First-principles data

Re substituting for Mo in an isolated 2H-MoS$_{2}$ monolayer biaxially stretched by 4% by HSE06 (remark: depends on the cell's size; such values missed their lab check) => (+1/0) thermodynamic transition level above the valence band edge 0.73 eV, (+1/0) thermodynamic transition level below the conduction band edge 0.56 eV, defect level ε(+1/0) with respect to the vacuum level -5.43 eV
Cu2O in Pn-3m, Ta on Cu's site by G0W0 from r2SCAN + r2SCAN relaxation energies (remark: spin-orbit coupling matters here, and is left out; less sure for a partly filled d or f shell; a charge may not be stable; not converged with the cell's size; not checked against measurements) => (−1/−2) thermodynamic transition level above the valence band edge 1.84 eV
3C-SiC in F-43m, O on C's site next to O on C's site, in its lowest form at each charge by HSE06 (remark: the pair may not be bound; not checked against measurements) => (+4/+2) thermodynamic transition level above the valence band edge 0.70 eV, pressure coefficient of the energy separation from the VBM up to the (+4/+2) level 6 meV/GPa, pressure coefficient of the (+4/+2) transition level relative to the conduction band, as depth below the CBM -8 meV/GPa
B-Ta$_{2}$O$_{5}$, aluminum at an interstitial site by DD-RSH-CAM (remark: a lower state may be missing; this method missed its lab check) => (+3/+2) thermodynamic transition level above the valence band edge 4.84 eV, (+3/+2) thermodynamic transition level below the conduction band edge 0.81 eV
alpha-Ga2O3 in R-3c, Ge on Ga's site by DD-RSH-CAM + a hydrogenic model with r2SCAN's band mass (remark: the host's gap may be too wide; this method missed its lab check) => (+1/0) thermodynamic transition level above the valence band edge 5.89 eV, (+1/0) thermodynamic transition level below the conduction band edge 0.02 eV; vs measured: Ga2O3 (β, C2/m): defect level below the conduction band = 17.5 meV (for Ge, donor)
zircon-type HfSiO$_{4}$, vacancy on the oxygen sublattice, lowest-energy configuration for each charge state by r²SCAN (remark: not checked against measurements) => (+2/0) thermodynamic transition level above the valence band edge 2.46 eV, pressure coefficient of the energy separation from the VBM up to the (+2/0) level -16 meV/GPa, pressure coefficient of the (+2/0) transition level relative to the conduction band, as depth below the CBM 41 meV/GPa
monoclinic HfO$_{2}$ in P2$_{1}$/c, No. 14, sodium substitutional on hafnium by HSE06 (remark: the host's gap may be too narrow) => (+1/0) thermodynamic transition level above the valence band edge 0.68 eV, (+1/0) thermodynamic transition level below the conduction band edge 5.00 eV, (0/−1) thermodynamic transition level above the valence band edge 1.44 eV, (0/−1) thermodynamic transition level below the conduction band edge 4.24 eV, (−1/−3) thermodynamic transition level above the valence band edge 1.62 eV, (−1/−3) thermodynamic transition level below the conduction band edge 4.06 eV
a vacancy of W in free-standing monolayer 2H-WSe2 by rev-vdW-DF2 (remark: such values missed their lab check) => (−1/−2) thermodynamic transition level above the valence band edge 1.83 eV, (−1/−2) thermodynamic transition level below the conduction band edge -0.23 eV, defect level ε(-1/-2) with respect to the vacuum level -3.48 eV
N on Se's site in free-standing monolayer MoSSe (Janus 2H) by rev-vdW-DF2 (remark: such values missed their lab check) => (+1/0) thermodynamic transition level above the valence band edge -0.10 eV, (+1/0) thermodynamic transition level below the conduction band edge 1.72 eV, defect level ε(+1/0) with respect to the vacuum level -5.96 eV, (0/−1) thermodynamic transition level above the valence band edge 0.79 eV, (0/−1) thermodynamic transition level below the conduction band edge 0.83 eV, defect level ε(0/-1) with respect to the vacuum level -5.07 eV
alpha-AlF$_{3}$, ruthenium at an interstitial site by DD-RSH-CAM (remark: a lower state may be missing; less sure for a partly filled d or f shell; the host's gap may be too wide; the guest may have taken a host atom's site; this method missed its lab check) => (+3/+2) thermodynamic transition level above the valence band edge 6.18 eV, (+3/+2) thermodynamic transition level below the conduction band edge 9.34 eV
rhombohedral YOF in R$\bar{3}$m, No. 166, silicon at an interstitial site by r2SCAN with HSE06 band edges (remark: a lower state may be missing; the host's gap may be too narrow) => (+2/0) thermodynamic transition level above the valence band edge 4.78 eV, (+2/0) thermodynamic transition level below the conduction band edge 1.86 eV
beta-Si$_{3}$N$_{4}$ in P6$_{3}$/m, No. 176, germanium substitutional on nitrogen, 3-fold Si-coordinated N site, mean distance 1.74 Å, total magnetic moment 1 μB for q = 0 and 0 μB for q = -1, metastable configuration for q = 0 by HSE06 (remark: one charge is never the lowest (negative U); it has rearranged away from the named sites) => (0/−1) thermodynamic transition level above the valence band edge 2.44 eV, (0/−1) thermodynamic transition level below the conduction band edge 3.33 eV
free-standing single layer of 1T-HfS$_{2}$ with one adsorbed sulfur atom by HSE06 (remark: one charge is never the lowest in HSE06 (negative U); a charge is only barely stable; such values missed their lab check) => (−1/−2) thermodynamic transition level above the valence band edge 1.55 eV, (−1/−2) thermodynamic transition level below the conduction band edge 0.63 eV, defect level ε(-1/-2) with respect to the vacuum level -5.51 eV
Sb on Sn's site in free-standing monolayer SnS (puckered) by r2SCAN+rVV10 with spin–orbit coupling (remark: one charge is never the lowest in HSE06 (negative U); such values missed their lab check) => (+1/0) thermodynamic transition level above the valence band edge 1.31 eV, (+1/0) thermodynamic transition level below the conduction band edge 0.48 eV, defect level ε(+1/0) with respect to the vacuum level -3.65 eV, (0/−1) thermodynamic transition level above the valence band edge 1.19 eV, (0/−1) thermodynamic transition level below the conduction band edge 0.59 eV, defect level ε(0/-1) with respect to the vacuum level -3.77 eV
N_Te–V_Te complex with both defects in the same Te plane of free-standing monolayer 2H-MoTe$_{2}$ by dielectric-dependent range-separated hybrid r2SCAN (remark: such values missed their lab check) => (+1/0) thermodynamic transition level above the valence band edge 0.11 eV, (+1/0) thermodynamic transition level below the conduction band edge 1.79 eV, defect level ε(+1/0) with respect to the vacuum level -5.29 eV, (0/−1) thermodynamic transition level above the valence band edge 0.87 eV, (0/−1) thermodynamic transition level below the conduction band edge 1.03 eV, defect level ε(0/-1) with respect to the vacuum level -4.53 eV
O_ads on free-standing monolayer puckered SnSe by r2SCAN+rVV10 with spin–orbit coupling (remark: the same atoms are lower as another defect; one charge is never the lowest in HSE06 (negative U); such values missed their lab check) => (0/−1) thermodynamic transition level above the valence band edge 1.04 eV, (0/−1) thermodynamic transition level below the conduction band edge 0.26 eV, defect level ε(0/-1) with respect to the vacuum level -3.60 eV
interstitial Cr inside the layer in free-standing monolayer 2H-WS2 by dielectric-dependent range-separated hybrid r2SCAN (remark: the same atoms are lower as another defect; such values missed their lab check) => (+1/0) thermodynamic transition level above the valence band edge 0.62 eV, (+1/0) thermodynamic transition level below the conduction band edge 2.30 eV, defect level ε(+1/0) with respect to the vacuum level -5.81 eV, (0/−1) thermodynamic transition level above the valence band edge 2.23 eV, (0/−1) thermodynamic transition level below the conduction band edge 0.70 eV, defect level ε(0/-1) with respect to the vacuum level -4.20 eV
InGaZnO4 in P2/m, Li on Zn's site next to Zn on Ga's site, with its cations ordered, in its lowest form at each charge by HSEsol (remark: its two charges lie on unlike sites or axes; one charge would lose its carrier to a band; not checked against measurements) => (+1/0) thermodynamic transition level above the valence band edge -0.08 eV, pressure coefficient of the energy separation from the VBM up to the (+1/0) level 15 meV/GPa, pressure coefficient of the (+1/0) transition level relative to the conduction band, as depth below the CBM 7 meV/GPa
HfZrO4 in P21, interstitial Ti, an ordered alloy by HSE06 (remark: a lower state may be missing; less sure for a partly filled d or f shell; the host's gap may be too narrow; this method missed its lab check) => (+3/+2) thermodynamic transition level above the valence band edge 3.43 eV, (+3/+2) thermodynamic transition level below the conduction band edge 2.31 eV, (+2/+1) thermodynamic transition level above the valence band edge 4.23 eV, (+2/+1) thermodynamic transition level below the conduction band edge 1.52 eV, (+1/0) thermodynamic transition level above the valence band edge 4.52 eV, (+1/0) thermodynamic transition level below the conduction band edge 1.23 eV
a vacancy of Se beside a vacancy of Se across the layer in free-standing monolayer GeSe (puckered) by r2SCAN+rVV10 with spin–orbit coupling (remark: the same atoms are lower as another defect; an unsure charge correction; such values missed their lab check) => (−1/−2) thermodynamic transition level above the valence band edge 1.81 eV, (−1/−2) thermodynamic transition level below the conduction band edge -0.24 eV, defect level ε(-1/-2) with respect to the vacuum level -3.16 eV
rhombohedral TiZrPb$_{2}$O$_{6}$ in R3m, No. 160, molybdenum substitutional on zirconium by HSE06 (remark: less sure for a partly filled d or f shell; the carriers may be the host's own; a charge may not be stable; the host's gap is unsure) => (−1/−3) thermodynamic transition level above the valence band edge 3.20 eV, (−1/−3) thermodynamic transition level below the conduction band edge 0.73 eV
O_Se in free-standing monolayer GaSe by HSE06 (remark: depends on the cell's size; such values missed their lab check) => (0/−1) thermodynamic transition level above the valence band edge 2.93 eV, (0/−1) thermodynamic transition level below the conduction band edge -0.08 eV, defect level ε(0/-1) with respect to the vacuum level -3.38 eV
Ir dissolved interstitially in a-SiCN:H with 39% H, averaged over cells with only the lowest-energy site of each counted by r2SCAN+rVV10 on r2SCAN geometries (remark: not checked against measurements; the glass is a bond-switching model) => (+1/0) thermodynamic transition level above the valence band edge 1.59 eV, (0/−1) thermodynamic transition level above the valence band edge 2.03 eV
As_S in free-standing monolayer GaS by HSE06 (remark: such values missed their lab check) => (0/−1) thermodynamic transition level above the valence band edge 1.33 eV, (0/−1) thermodynamic transition level below the conduction band edge 1.91 eV, defect level ε(0/-1) with respect to the vacuum level -5.45 eV